Simulation summary

Calculations on a Si dangling bond (backed by three C) with added SH near the interface of nitrided SiO2 on the polar faces of 4H-SiC (nitrided SiO$_2$/4H-SiC interface 1 (Si face, (0001)), 0.7 Å into the 4H-SiC) with r2SCAN meta-GGA (remark: one site in one model; shallow levels aren't counted; a lower structure may be missing; its depth differs with its charge) yield a lowest-energy charge state throughout the 4H-SiC gap of 0.00 e.

With r2SCAN+rVV10//rev-vdW-DF2, we obtain for solid Dy(C12H26N5)(C5H5)2 (C12H26N5 has SMILES CC(C)N=C(N=C(N(C)C)N(C)C)[N-]C(C)C) (crystalline molecular solid, P$\bar{1}$ symmetry, primitive-cell Z = 2) (remark: the same calculation in rev-vdW-DF2 missed its lab check on differences between like compounds) a ΔE$_{sub}$ (static, no vibrations) of 155.4 kJ mol⁻¹ and a sublimation enthalpy at 298 K from the static energy with a −2RT correction of 150.4 kJ mol⁻¹.

Calculations on amorphous Ni60Al15N25 (melt-quenched, begun with parallel moments) with DFT (PBEsol) (remark: some light atoms bonded to each other; a learned potential made the glass) yield a mean magnitude of the local magnetic moments of 0.00 μ_B and a largest local magnetic moment magnitude of 0.00 μ_B.

With G0W0@ωB97X-D3(BJ)//ωB97X-D3(BJ), we obtain for gaseous Cu(PMe3) (name: (trimethylphosphine)copper) (remark: not checked against measurements) a binding energy of occupied level 1 counted down from the HOMO, degenerate levels counted once of 5.1 eV, a binding energy of occupied level 2 counted down from the HOMO, degenerate levels counted once of 8.0 eV, a binding energy of occupied level 3 counted down from the HOMO, degenerate levels counted once of 8.3 eV, a binding energy of occupied level 4 counted down from the HOMO, degenerate levels counted once of 8.6 eV, a binding energy of occupied level 5 counted down from the HOMO, degenerate levels counted once of 8.8 eV and a binding energy of occupied level 6 counted down from the HOMO, degenerate levels counted once of 10.6 eV.